compound  space group  system  functional  remark  result
2H-molybdenum ditelluride  -  Zn(Mo)  r²SCAN+rVV10  this charge state isn't settled  distance between Zn and its nearest neighbor Te in the +1 charge state 2.68 Å; off-center displacement of Zn (charge state +1) 1.03 Å; distance between Zn and its nearest neighbor Te in the 0 charge state 2.68 Å; off-center displacement of Zn (charge state 0) 1.06 Å; distance between Zn and its nearest neighbor Te in the -1 charge state 2.66 Å; off-center displacement of Zn (charge state -1) 0.91 Å
BiSbTe3  P2/m  Zn(i), ordered alloy  r²SCAN+rVV10  -  distance between Zn and its nearest neighbor Te in the +2 charge state 2.55 Å; distance between Zn and its nearest neighbor Sb in the 0 charge state 2.60 Å